Computed values

r2SCAN+rVV10 gives a surface Si atom (bonded to 4 Si, and to Ru of the adsorbate; 0.8 Å below the adsorbate-free surface's top heavy atom) beside reacted RuO4 (split into Ru (on Si), 2 × OH (with H from the slab, on Si) and 2 × O (on Si)) on hydrogen-terminated silicon (111) with one hydrogen atom on each outermost silicon atom (coverage 0.87 per nm²) (remark: other products may be lower) a shortest bond length Si-Si of 2.27 Å, a longest bond length Si-Si of 2.33 Å and a bond length Si-Ru (to the adsorbate) of 2.49 Å.